Compound  Symmetry  Case  Method  Remark  Isotropic part of the ⁷⁵As hyperfine interaction [MHz]  Axial component T of the As-75 hyperfine tensor (A∥ = a_iso + 2T) [MHz]
zinc-blende GaAs  F-43m  pair made of a Sn-on-Ga substitution and an As-on-Ga antisite defect, charge 0, spin 1/2, about Cs symmetry, nucleus: As with 3 Ga at 2.44 to 2.45 Å and 1 As at 2.51 Å, 2.51 Å from the atom with the most spin  HSE06  the isotropic part lacks core polarization; in a test radical the isotropic part was over 25% off the all-electron value  101  33.4
rutile GeO2  -  As-on-Ge substitution, charge 0, spin 1/2, about D2h symmetry, nucleus: As with 6 O at 1.93 to 1.96 Å, part of the defect and with the most spin  PBEsol on HSE06 geometries  this charge is never the stable one; the isotropic part lacks core polarization; in a test radical the isotropic part was over 25% off the all-electron value  6190  -1.64